Relaxed structures from a DFT study of interstitial H near the interface of amorphous La2O3 on amorphous HfO2

They can include metastable forms and reference structures, such as a clean host or a free molecule. Learned potentials proposed many of the starting structures, and made any amorphous part.

A periodic cell (HHf80La72O268, net moment 1 μB), relaxed in HSE06:
421
Lattice="11 11 0 -11 11 0 0 0 24.8596" pbc="T T T"
La -9.025 9.201 0.09
La 1.982 9.226 0.081
La 1.252 15.766 0.189
O 4.458 6.176 0.284
Hf -1.388 7.124 0.318
O 4.419 17.161 0.31
Hf -1.302 18.157 0.323
O -2.704 13.219 0.366
O 8.275 13.179 0.36
La 1.116 4.751 0.455
O 0.499 7.541 0.821
La 7.566 10.592 0.843
O 0.62 18.358 0.849
O -10.284 10.836 0.892
O 0.771 10.928 0.855
La -3.359 10.522 0.962
La -6.509 12.92 1.131
La 4.393 12.95 1.081
La -3.417 15.41 1.42
O -2.09 19.608 1.375
O 0.297 2.922 1.542
La -3.411 4.332 1.469
O -2.206 8.472 1.484
O 5.939 8.636 1.515
O 0.317 14.154 1.482
O -1.439 5.551 1.611
O -5.114 8.567 1.598
O -1.539 16.729 1.748
O 2.891 8.534 2.041
O -8.127 8.65 2.058
O 6.025 11.637 2.245
O -4.898 11.569 2.347
O 3.834 14.748 2.41
O -6.685 14.683 2.535
La 4.026 5.948 2.711
O 1.538 5.579 2.835
O -4.6 16.831 2.919
La 4.066 16.946 2.888
La 0.797 11.724 2.984
La -10.127 11.751 2.995
O -4.603 5.688 3.072
O 3.273 11.772 3.137
La 0.809 7.821 3.213
La 4.609 9.773 3.161
O -7.662 11.845 3.202
La -6.412 9.745 3.26
O -1.538 11.2 3.336
La -3.203 18.751 3.306
La 0.852 18.953 3.331
O -2.835 3.445 3.535
La -3.301 7.654 3.465
O -2.82 14.567 3.53
La -0.283 15.247 3.537
La -0.41 4.115 3.613
O 9.636 11.252 3.576
O 1.56 16.813 3.725
La 7.588 12.177 4.031
La -3.366 12.348 4.042
O -1.194 7.74 4.421
O 6.776 9.553 4.413
O 1.08 9.889 4.364
O -1.206 18.89 4.442
O 1.098 2.576 4.53
O -9.822 9.964 4.507
O 1.021 13.556 4.484
La 3.528 13.7 4.536
O -4.422 9.283 4.562
La -7.464 13.763 4.593
O -7.127 8.051 4.945
O 4.118 5.111 4.98
La -4.509 15.668 5.03
O 4.291 15.891 5.048
O 4.042 8.399 5.052
La -4.387 4.48 5.281
O 5.825 13.238 5.277
O -5.156 13.408 5.463
O -3.671 17.729 5.541
La -1.084 9.993 5.61
La 9.898 10.075 5.679
O -0.849 4.316 5.841
O -3.625 6.597 5.843
O -0.919 15.246 5.9
La 2.769 10.298 6.135
O -2.446 11.822 6.142
O 8.468 11.883 6.225
La -8.331 10.448 6.274
H -1.774 14.919 6.251
La 2.581 17.314 6.352
O 0.835 7.465 6.486
La -5.349 8.139 6.541
La 6.072 8.489 6.463
La 2.887 6.446 6.603
La -1.291 6.479 6.602
O 0.596 18.512 6.614
O 2.894 12.829 6.704
La -1.539 17.607 6.651
O -8.128 12.852 6.753
La 0.574 2.643 6.91
La 0.643 13.393 6.913
O -5.891 10.379 7.139
O 5.098 10.506 7.141
O 0.656 10.759 7.057
O -10.41 10.748 7.202
O 8.559 8.756 7.412
La -4.339 12.123 7.432
La 6.612 12.258 7.454
O -1.709 8.747 7.597
O 1.701 15.401 7.618
O 1.791 4.499 7.696
O -7.943 8.625 7.806
O 3.087 8.659 7.818
O 4.259 16.773 7.901
O 6.482 14.543 7.967
O 4.522 5.558 8.09
La 3.902 14.445 8.284
La -7.085 14.322 8.407
La 0.693 8.82 8.485
La 0.731 19.735 8.577
O -1.338 5.93 8.909
O -4.537 13.877 8.935
O -1.403 17.153 8.948
O -5.041 8.022 9.083
O 5.9 8.124 9.152
O 0.5 2.323 9.304
O 0.536 13.222 9.278
La -6.621 9.857 9.393
La 4.373 9.943 9.357
O -3.497 11.037 9.437
O 7.427 11.235 9.536
La -3.258 4.807 9.583
La -2.867 8.854 9.613
O 4.466 12.352 9.598
La -3.266 15.764 9.622
La 8.038 8.903 9.682
O -6.704 12.17 9.656
La 0.638 4.889 9.91
La 0.536 15.86 9.866
O 1.806 7.022 9.988
O -8.889 10.193 10.031
O 2.129 10.271 9.993
La 3.979 17.542 10.001
O 1.717 18.017 10.033
La 4.109 6.561 10.088
La -1.319 11.976 10.184
La 9.686 11.981 10.184
O -0.786 20.62 10.249
O -0.709 9.638 10.312
O 2.866 3.891 10.434
O 2.864 15.02 10.364
O -1.635 14.517 10.548
O -1.899 3.336 10.561
La 2.134 12.37 10.733
La -8.901 12.325 10.753
La -4.946 12.87 11.143
O 5.894 15.099 11.122
O -5.189 15.187 11.231
La 6.118 12.785 11.315
O -7.076 8.52 11.562
O 3.937 8.562 11.587
La 1.357 8.798 11.723
O -3.142 5.931 11.763
O -3.155 16.936 11.784
La 1.348 19.801 11.791
O -2.711 12.252 12.048
O 8.336 12.175 12.144
O 0.054 1.316 12.222
O 0.058 12.316 12.187
O 7.664 9.527 12.332
O -3.312 9.552 12.293
O 0.92 4.671 12.411
O 4.373 5.907 12.429
O -0.215 7.138 12.359
O -7.179 12.662 12.386
O 3.839 12.669 12.387
O 0.907 15.665 12.407
O 4.415 16.868 12.356
O -0.213 18.143 12.397
La 3.134 3.897 12.803
Hf -4.633 5.137 12.829
La 3.118 14.925 12.758
La -1.397 3.223 12.876
La -1.381 14.264 12.862
Hf -4.64 16.166 12.896
La -2.34 7.685 13.106
La -2.34 18.664 13.122
O -8.971 10.716 13.203
O 2.024 10.716 13.194
Hf -6.757 7.678 13.34
Hf 4.216 7.716 13.372
O -3.782 14.34 13.383
O 7.191 14.304 13.354
Hf -2.995 11.027 13.55
O 2.207 7.506 13.591
Hf 8.03 10.968 13.63
O -4.987 11.774 13.589
O 6.009 11.766 13.601
O 2.234 18.454 13.581
O -4.766 7.185 13.675
O 6.221 7.213 13.712
Hf 0.724 6.175 13.805
Hf 0.726 17.158 13.821
Hf -7.122 11.376 13.992
Hf 3.845 11.377 14.006
Hf 0.403 0.57 14.132
O -1.166 9.89 14.117
O 9.862 9.88 14.134
Hf 0.374 11.551 14.091
O -6.609 9.427 14.414
O 4.4 9.456 14.45
O -1.454 12.505 14.494
O -5.793 15.364 14.516
O 5.21 15.364 14.483
O -1.424 1.511 14.551
O 1.325 2.282 14.604
O 1.298 13.257 14.598
O -0.42 4.571 14.718
O -0.427 15.561 14.724
O 2.372 5.036 14.89
O -3.108 5.836 14.851
O 2.372 16.001 14.872
O -3.117 16.845 14.863
O -0.703 7.247 15.027
Hf -4.721 13.461 14.95
Hf 6.272 13.455 14.96
O -0.697 18.236 15.048
O -6.811 12.981 15.082
O 4.18 12.985 15.087
O -6.549 7.04 15.477
O 4.445 7.066 15.51
O -3.364 8.941 15.461
O 7.651 8.965 15.457
O -3.527 11.758 15.655
O 7.479 11.765 15.666
Hf -4.453 7.109 15.756
Hf 6.549 7.13 15.777
O -8.293 10.864 15.903
O 2.707 10.871 15.912
Hf 1.107 14.68 15.95
Hf 1.114 3.705 15.957
O -2.956 3.296 16.064
Hf 4.103 4.899 16.135
Hf -1.298 8.95 16.055
O -2.942 14.296 16.067
Hf 4.11 15.874 16.12
Hf -1.283 19.945 16.07
Hf -1.599 5.472 16.151
O -0.035 11.019 16.17
O 10.98 11.013 16.192
Hf -1.607 16.463 16.156
Hf -7.061 9.099 16.41
Hf 3.943 9.109 16.438
O -5.89 10.997 16.482
O 5.114 11.023 16.508
Hf -1.743 12.441 16.618
Hf 9.272 12.453 16.667
O 2.9 3.425 16.862
O 0.401 5.66 16.897
O -5.544 14.001 16.886
O 5.434 14.03 16.874
O 2.883 14.417 16.866
O 0.4 16.644 16.891
Hf -4.176 10.242 17.03
Hf 6.829 10.265 17.042
O -2.299 7.203 17.066
O -2.308 18.204 17.069
O -0.315 2.9 17.163
O -5.076 5.569 17.205
O -5.262 8.437 17.221
O 2.219 8.376 17.2
O 5.757 8.46 17.232
Hf -7.229 12.522 17.172
Hf 3.757 12.524 17.177
O -0.319 13.871 17.164
O -5.083 16.57 17.223
O 2.223 19.37 17.194
O 8.826 10.447 17.431
O -2.181 10.455 17.433
Hf 1.43 10.346 17.547
Hf -9.553 10.35 17.557
O 3.342 17.028 17.638
O 3.34 6.037 17.659
O -0.171 8.957 17.728
O -0.156 19.951 17.746
Hf -3.884 14.642 17.868
Hf 7.104 14.664 17.856
O -2.254 4.891 18.035
O -9.147 12.378 18.045
O -2.258 15.894 18.041
O 1.837 12.365 18.057
O -3.054 12.822 18.213
O 7.893 12.82 18.207
Hf 1.427 6.596 18.314
O -7.517 10.315 18.265
O 3.476 10.317 18.267
Hf 1.432 17.583 18.3
O 1.423 4.512 19.02
Hf 4.83 6.234 18.988
Hf -6.163 6.259 18.966
O -4.764 10.308 18.982
O 6.246 10.317 18.99
O 1.421 15.51 19.016
O -0.889 1.061 19.119
O 4.614 12.691 19.141
Hf 0.58 2.632 19.173
Hf -2.118 6.522 19.19
O -2.53 8.502 19.237
O 8.469 8.514 19.236
O -0.865 12.03 19.224
O -6.389 12.682 19.152
Hf 0.562 13.624 19.168
Hf -2.121 17.532 19.184
Hf -1.149 9.996 19.341
Hf 9.851 10.022 19.323
O -4.155 6.523 19.633
O -10.075 10.326 19.573
O 0.935 10.26 19.562
O -0.149 17.949 19.642
O -0.15 6.965 19.651
O -4.155 17.51 19.658
O 4.455 15.566 19.838
O 4.434 4.546 19.865
Hf -6.535 10.79 19.949
Hf 4.466 10.794 19.937
O -3.985 14.394 19.868
O 7.032 14.432 19.86
O 2.711 6.64 20.098
O -6.214 7.933 20.103
O 4.776 7.938 20.079
O 2.717 17.64 20.092
Hf -4.316 8.635 20.162
Hf 6.676 8.626 20.154
O -1.05 3.303 20.32
Hf 8.447 12.871 20.346
O -1.073 14.311 20.305
Hf -2.56 12.842 20.361
Hf 2.426 4.673 20.844
O -2.552 10.731 20.795
O 8.494 10.768 20.787
O 1.722 13.618 20.838
Hf -5.751 13.833 20.81
Hf 5.266 13.85 20.781
Hf 2.434 15.678 20.823
O 1.713 2.617 20.86
O -7.848 9.64 21.148
O 3.158 9.658 21.163
O -0.649 20.119 21.23
O -1.935 5.872 21.29
O -0.663 9.131 21.267
O -1.931 16.869 21.281
O -5.268 9.962 21.416
O 5.733 9.958 21.395
O 0.641 5.219 21.512
Hf 1.225 9.949 21.477
Hf -9.768 9.954 21.477
O 0.648 16.216 21.511
O 4.125 12.066 21.646
O 6.712 12.691 21.632
O -6.878 12.055 21.669
O -4.295 12.676 21.663
Hf 3.607 7.651 21.841
O -3.45 7.954 21.816
O 7.578 7.956 21.801
Hf -0.188 7.029 21.945
Hf -7.393 7.648 21.851
Hf -0.181 18.033 21.911
O 3.739 14.511 22.022
O -7.286 14.489 22.067
Hf -0.899 15.045 22.249
Hf -0.871 4.04 22.29
O -4.903 15.247 22.293
O 6.13 15.243 22.305
O -1.911 2.208 22.409
O 1.536 8.135 22.439
O -1.899 13.19 22.412
O 1.54 19.125 22.42
Hf -3.64 5.953 22.501
Hf 8.591 9.577 22.52
Hf -3.656 16.945 22.471
O 3.005 5.849 22.579
Hf -2.449 9.582 22.56
O 2.981 16.842 22.61
O -5.627 6.679 22.705
O 5.385 6.708 22.676
O -9.888 11.429 22.718
O 1.095 11.452 22.683
Hf 2.486 13.017 22.804
Hf -8.53 13.033 22.874
Hf -5.989 10.729 23.138
Hf 4.997 10.723 23.106
O 0.648 14.142 23.349
O 0.644 3.116 23.39
O -2.597 4.406 23.422
O -1.336 8.07 23.358
O -2.615 15.397 23.388
O -1.254 19.114 23.358
Hf -3.735 13.571 23.494
Hf 7.272 13.582 23.476
Hf 4.488 4.761 23.628
O 4.116 8.834 23.645
Hf 4.526 15.778 23.613
O -0.382 5.765 23.668
O -6.885 8.833 23.652
O -0.405 16.758 23.651
O 6.702 9.461 23.801
O -4.294 9.441 23.86
O 9.069 10.767 23.942
O -1.897 10.733 24.003
O -7.609 11.602 24.148
O 3.376 11.584 24.115
O -4.913 11.977 24.238
O 6.056 12 24.185
O 3.085 14.394 24.366
O -3.558 17.64 24.417
O 3.074 3.436 24.467
O -3.592 6.623 24.455
La -0.512 1.432 24.595
Hf 5.71 7.763 24.608
La -0.527 12.478 24.579
Hf -5.322 7.751 24.665
O -5.122 14.63 24.741
O 5.866 14.637 24.77

A periodic cell (HHf80La72O268, charge -1), relaxed in HSE06:
421
Lattice="11 11 0 -11 11 0 0 0 24.8596" pbc="T T T"
La -9.043 9.163 0.123
La 1.969 9.169 0.102
La 1.194 4.681 0.298
O 4.425 6.161 0.294
Hf -1.352 7.117 0.346
La 1.19 15.675 0.317
O 4.434 17.157 0.308
O -2.715 13.171 0.364
O 8.286 13.18 0.366
Hf -1.344 18.111 0.366
O 0.568 7.379 0.852
La -3.419 10.545 0.913
La 7.583 10.531 0.908
O -10.28 10.845 0.882
O 0.711 10.829 0.887
O 0.565 18.385 0.896
La -6.625 12.938 1.1
La 4.388 12.935 1.105
O 0.311 3.025 1.488
La -3.419 4.347 1.497
O -2.147 8.517 1.463
O 0.314 14.008 1.495
La -3.432 15.345 1.517
O -2.173 19.51 1.451
O -5.101 8.59 1.578
O 5.894 8.601 1.559
O -1.507 5.626 1.717
O -1.51 16.608 1.719
O 2.878 8.553 2.047
O -8.119 8.568 2.068
O -4.981 11.604 2.269
O 6.023 11.602 2.265
O 3.748 3.779 2.372
O 3.791 14.767 2.385
La 4.024 5.972 2.844
La 4.035 16.969 2.859
La 0.765 0.779 2.988
La 0.763 11.777 2.986
O -4.648 16.733 3.029
O -4.624 5.712 3.053
O -7.744 11.829 3.109
O 3.259 11.814 3.141
La -6.448 9.777 3.228
La 4.559 9.768 3.211
La 0.75 7.965 3.283
La -3.315 7.696 3.429
La 7.692 7.698 3.438
La 0.814 18.948 3.366
O -1.497 11.205 3.491
O 9.519 11.175 3.458
O -2.846 3.472 3.555
O -2.87 14.465 3.57
La -0.389 4.275 3.679
O 1.553 5.891 3.731
La -0.387 15.248 3.687
O 1.575 16.842 3.703
La 7.576 12.236 4.016
La -3.467 12.236 4.056
O 1.083 9.979 4.445
O 0.971 2.587 4.523
O -1.281 7.852 4.474
O -4.41 9.396 4.494
O 6.575 9.387 4.484
O -9.877 10.017 4.499
O 1.007 13.574 4.522
La 3.487 13.748 4.537
La -7.538 13.75 4.529
O -1.255 18.865 4.467
O 4.234 4.929 5.035
O -7.11 8.184 4.983
O 3.86 8.218 4.992
O 4.272 15.935 5.034
La -4.424 4.515 5.3
O -5.262 13.248 5.27
O 5.789 13.261 5.256
La -4.455 15.521 5.338
La -1.148 10.068 5.681
La 9.889 10.073 5.701
O -3.702 6.669 5.809
O -3.685 17.684 5.779
O -0.944 4.4 5.853
O -0.928 15.364 5.858
La 2.662 10.475 6.184
O -2.628 11.846 6.246
O 8.444 11.868 6.19
La 2.559 6.452 6.288
La -8.346 10.483 6.271
La 2.627 17.383 6.361
La 5.664 8.245 6.53
La -5.317 8.285 6.522
O 0.684 18.602 6.534
La -1.427 6.575 6.65
O 0.626 7.642 6.585
La -1.405 17.548 6.617
O 2.857 12.922 6.729
O -8.207 12.973 6.737
La 0.489 2.68 6.899
La 0.537 13.628 6.898
O -5.953 10.507 7.097
O 5.088 10.483 7.098
O 0.566 10.89 7.111
O -10.426 10.859 7.205
La 6.565 12.242 7.421
La -4.462 12.31 7.483
O 1.676 4.577 7.629
O 1.698 15.509 7.646
O -1.905 8.817 7.675
O -4.636 14.733 7.725
O -1.862 19.795 7.656
O 4.248 5.981 7.831
O -7.926 8.701 7.826
O 3.005 8.834 7.794
O 6.446 14.567 7.881
O 4.284 16.805 7.922
La -7.097 14.601 8.187
La 3.879 14.487 8.293
La 0.625 8.953 8.528
La 0.665 19.822 8.538
O -1.412 5.859 8.921
O -1.422 16.933 8.885
O -5.116 8.071 9.09
O 5.878 8.186 9.065
O 0.384 2.465 9.325
La 4.358 10.031 9.344
O 0.499 13.292 9.287
La -6.565 10.008 9.365
H -3.242 13.285 9.422
La -3.366 4.793 9.546
O 7.436 11.19 9.513
O -6.631 12.474 9.494
O -4.114 10.917 9.599
O 4.542 12.393 9.55
La -3.196 15.633 9.581
La 8.049 8.898 9.664
La -3.001 8.961 9.719
La 0.633 5.028 9.851
La 3.999 6.692 9.945
O 1.712 7.161 9.987
O 2.114 10.346 10.037
O -8.899 10.351 10.006
La 0.542 15.904 9.954
La 3.965 17.678 9.962
O 1.693 18.117 10.025
La 9.681 11.944 10.179
La -1.305 12.105 10.194
O 2.899 4.14 10.311
O -0.783 9.747 10.339
O 2.835 14.971 10.386
O -0.766 20.588 10.379
O -2.311 3.121 10.548
La -8.873 12.489 10.56
La 2.121 12.447 10.745
O -1.463 14.618 10.712
O -5.087 15.046 11.097
O 5.824 15.131 11.136
La -4.937 12.711 11.242
La 6.219 12.825 11.287
O -7.06 8.625 11.564
O 3.929 8.594 11.556
La 1.335 8.861 11.748
O -3.2 16.968 11.691
O -3.11 5.884 11.783
La 1.328 19.866 11.753
O -2.674 12.215 12.083
O 0.083 1.366 12.184
O 8.374 12.083 12.175
O 0.091 12.35 12.215
O 4.426 5.899 12.287
O -0.213 7.143 12.341
O -3.326 9.528 12.349
O 7.61 9.465 12.346
O -7.234 12.644 12.34
O 4.418 16.937 12.333
O 0.907 4.663 12.358
O 3.859 12.67 12.372
O -0.195 18.126 12.388
O 0.984 15.692 12.451
La 3.129 3.945 12.697
La 3.18 14.953 12.745
La -1.443 3.204 12.827
Hf -4.644 5.156 12.822
Hf -4.644 16.123 12.768
La -1.336 14.271 12.946
La -2.328 7.662 13.119
La -2.324 18.626 13.096
O 2.037 10.723 13.218
Hf -6.748 7.739 13.32
Hf 4.243 7.695 13.306
O -9.007 10.664 13.279
O 7.181 14.298 13.331
O -3.776 14.339 13.363
O 2.236 7.455 13.526
Hf 7.991 10.892 13.639
Hf -2.961 11.004 13.595
O -4.987 11.783 13.57
O 6.017 11.763 13.594
O 2.257 18.507 13.569
O -4.758 7.194 13.673
O 6.227 7.159 13.675
Hf 0.726 6.16 13.769
Hf 0.777 17.193 13.826
Hf -7.181 11.381 13.98
Hf 3.877 11.381 13.978
Hf 0.366 0.585 14.086
O -1.134 9.876 14.124
O 9.841 9.89 14.121
Hf 0.404 11.561 14.122
O 4.401 9.435 14.407
O -6.583 9.469 14.434
O -5.81 15.358 14.439
O -1.439 12.476 14.53
O 5.226 15.377 14.484
O -1.417 1.563 14.555
O 1.362 2.24 14.597
O 1.292 13.277 14.629
O -0.425 4.553 14.683
O -0.386 15.603 14.745
O 2.375 5.005 14.83
O -3.1 5.844 14.862
Hf -4.717 13.461 14.932
O 2.403 16.026 14.892
O -3.068 16.865 14.864
O -0.68 7.235 15.016
Hf 6.287 13.449 14.956
O -6.796 12.964 15.079
O 4.198 12.979 15.081
O -0.661 18.267 15.05
O 7.652 8.957 15.441
O 4.441 7.048 15.459
O -6.537 7.067 15.475
O -3.337 8.934 15.47
O -3.525 11.741 15.65
Hf 6.539 7.112 15.732
O 7.485 11.751 15.67
Hf -4.452 7.115 15.752
Hf 1.118 3.681 15.91
O -8.262 10.876 15.94
O 2.72 10.869 15.909
Hf 1.129 14.707 15.973
O -2.955 3.295 16.059
Hf 4.109 4.882 16.087
Hf -1.584 5.456 16.142
Hf -1.27 8.937 16.063
O -2.948 14.266 16.055
Hf 4.121 15.888 16.12
Hf -1.267 19.962 16.07
O -0.013 11.006 16.185
O 10.98 10.999 16.174
Hf -1.563 16.524 16.166
Hf -7.045 9.111 16.425
Hf 3.943 9.101 16.398
O -5.872 11.01 16.544
O 5.123 11.002 16.492
Hf -1.733 12.441 16.646
Hf 9.277 12.445 16.653
O 2.892 3.424 16.837
O 0.419 5.641 16.869
O -5.554 14.036 16.857
O 5.456 14.012 16.872
O 2.914 14.42 16.868
O 0.429 16.664 16.911
Hf -4.159 10.241 17.043
Hf 6.833 10.238 17.039
O -0.301 2.889 17.149
O -2.249 7.195 17.074
O -2.258 18.239 17.088
O -5.068 5.569 17.206
O -5.241 8.44 17.227
O 2.228 8.37 17.178
O 5.747 8.438 17.199
Hf -7.226 12.527 17.166
Hf 3.773 12.516 17.17
O -0.309 13.882 17.165
O -5.073 16.574 17.177
O 2.231 19.374 17.193
O -2.163 10.445 17.432
O 8.827 10.44 17.441
O 3.347 6.024 17.622
Hf 1.45 10.342 17.556
Hf -9.548 10.351 17.562
O 3.356 17.037 17.644
O -0.149 8.95 17.744
Hf -3.88 14.654 17.842
O -0.145 19.959 17.753
Hf 7.115 14.656 17.86
O -2.243 4.883 18.03
O -2.253 15.906 18.022
O -9.141 12.371 18.057
O 1.856 12.368 18.054
O -3.084 12.815 18.206
O 7.921 12.824 18.211
Hf 1.437 6.577 18.292
O -7.518 10.291 18.294
O 3.489 10.305 18.265
Hf 1.45 17.609 18.319
O 1.428 4.51 19.009
Hf -6.154 6.245 18.975
Hf 4.838 6.247 18.952
O -4.743 10.301 18.998
O 6.249 10.291 18.987
O 1.432 15.502 19.018
O -0.871 1.044 19.141
O -6.373 12.684 19.143
O 4.626 12.676 19.145
Hf 0.578 2.63 19.157
Hf -2.105 6.521 19.178
O -2.522 8.503 19.24
O -0.876 12.043 19.165
Hf 0.574 13.623 19.169
Hf -2.106 17.525 19.198
O 8.485 8.505 19.265
Hf -1.143 10.006 19.336
Hf 9.862 10.008 19.343
O -4.145 6.515 19.629
O -0.14 6.942 19.641
O -10.062 10.294 19.586
O 0.934 10.292 19.574
O -4.15 17.52 19.617
O -0.136 17.953 19.658
O 4.459 4.559 19.833
O 4.456 15.553 19.846
Hf -6.519 10.79 19.947
Hf 4.472 10.781 19.942
O -3.966 14.42 19.85
O 7.031 14.417 19.866
O 2.721 6.635 20.077
O -6.208 7.922 20.108
O 4.787 7.925 20.087
O 2.721 17.636 20.096
Hf -4.312 8.62 20.165
Hf 6.685 8.616 20.167
O -1.055 3.296 20.311
O -1.06 14.303 20.313
Hf -2.554 12.854 20.355
Hf 8.448 12.853 20.355
O 1.722 2.615 20.837
Hf 2.438 4.676 20.823
O -2.515 10.744 20.802
O 8.493 10.752 20.805
O 1.718 13.608 20.85
Hf -5.728 13.846 20.786
Hf 5.267 13.837 20.794
Hf 2.436 15.67 20.831
O -7.83 9.645 21.178
O 3.158 9.639 21.153
O -1.931 5.861 21.291
O -0.653 9.107 21.255
O -1.928 16.864 21.297
O -0.648 20.111 21.268
O 5.736 9.95 21.408
O -5.255 9.954 21.416
O 0.651 5.206 21.511
Hf -9.76 9.937 21.49
Hf 1.232 9.934 21.481
O 0.651 16.204 21.519
O -4.281 12.692 21.64
O 6.715 12.683 21.644
O 4.126 12.048 21.656
O -6.869 12.056 21.657
Hf 3.616 7.639 21.844
O -3.431 7.941 21.816
O 7.569 7.941 21.817
Hf -0.183 7.014 21.939
Hf -7.382 7.64 21.862
O -7.264 14.5 22.021
O 3.734 14.492 22.032
Hf -0.177 18.015 21.953
Hf -0.888 4.034 22.269
Hf -0.886 15.031 22.275
O -4.88 15.24 22.311
O 6.116 15.237 22.314
O -1.904 2.192 22.414
O 1.543 8.112 22.428
O -1.901 13.187 22.415
O 1.546 19.113 22.443
Hf -3.641 5.939 22.507
Hf -2.425 9.562 22.548
Hf -3.64 16.94 22.511
O 3 5.837 22.58
Hf 8.585 9.558 22.55
O 3.002 16.834 22.592
O -5.615 6.682 22.707
O 5.384 6.683 22.693
O -9.905 11.442 22.687
O 1.098 11.43 22.694
Hf -8.513 13.013 22.811
Hf 2.484 13.009 22.821
Hf -6.005 10.706 23.13
Hf 5.002 10.71 23.127
O 0.644 3.12 23.367
O -2.603 4.391 23.412
O -1.288 8.077 23.377
O 0.645 14.115 23.376
O -2.6 15.388 23.411
O -1.286 19.071 23.389
Hf -3.735 13.568 23.503
Hf 7.265 13.567 23.501
Hf 4.512 4.765 23.62
O 4.109 8.818 23.648
Hf 4.511 15.763 23.629
O -0.392 5.737 23.662
O -6.892 8.815 23.667
O -0.382 16.736 23.676
O -4.305 9.434 23.845
O 6.697 9.436 23.834
O -1.927 10.727 23.987
O 9.077 10.73 23.984
O -7.629 11.587 24.125
O 3.375 11.582 24.13
O -4.939 11.979 24.201
O 6.063 11.981 24.204
O 3.074 3.392 24.369
O 3.074 14.39 24.382
O -3.573 6.623 24.454
O -3.583 17.619 24.451
La -0.521 1.432 24.577
La -0.524 12.424 24.578
Hf -5.313 7.741 24.661
Hf 5.684 7.741 24.65
O -5.139 14.625 24.777
O 5.864 14.623 24.78
